Calculated properties

When MoPt4 in R-3m is calculated with MACE-MPA-0 (machine-learned potential), the formation energy is -0.15 eV/atom.
When CaMoS4 in I41/a is calculated with GGA-PBEsol, the hole mass (harmonic mean over directions) is 1.056 m_e.